Simulation summary

1. wurtzite AlN (P63mc), Si on Al's site next to a vacancy of Al, charge 0, spin 1, about C1 symmetry, nucleus: N with 3 Al at 1.87 to 1.89 Å, with the most spin: DFT-HSE06 N_p↑ − N_p↓ in the atom's PAW sphere 0.507 electrons
2. baddeleyite-type HfO2, Os atom occupying a Hf lattice site, charge +2, spin 1, about C1 symmetry, nucleus: O with 1 Os at 2.02 Å and 3 Hf at 2.23 to 2.35 Å, 2.02 Å from the atom with the most spin: DFT-HSE06 N_p↑ − N_p↓ in the atom's PAW sphere 0.055 electrons
3. h-BN (P63/mmc), N on B's site next to a vacancy of B, at the measured lattice, charge 0, spin 1/2, about Cs symmetry, nucleus: N with 2 B at 1.39 Å, with the most spin: DFT-HSE06 N_p↑ − N_p↓ in the atom's PAW sphere 0.356 electrons
4. theta-Al2O3 (C2/m), complex of a Hf atom occupying an Al lattice site and a Mg atom occupying an Al lattice site, charge -1, spin 1/2, on the Al site with 6 O at a mean 1.93 Å and the Al site with 6 O at a mean 1.93 Å, about C1 symmetry, nucleus: O with 2 Al at 1.75 to 1.82 Å and 1 Hf at 2.05 Å, 2.05 Å from the atom with the most spin: DFT-HSE06 N_p↑ − N_p↓ in the atom's PAW sphere 0.028 electrons
5. baddeleyite (ZrO2), complex of a Ga atom occupying a Zr lattice site and a vacant O site, charge +2, spin 1/2, on the O site with 3 Zr at a mean 2.09 Å, about C1 symmetry, nucleus: O with 1 Ga at 1.92 Å and 2 Zr at 2.07 to 2.20 Å, 2.57 Å from the atom with the most spin: DFT-HSE06 N_p↑ − N_p↓ in the atom's PAW sphere 0.061 electrons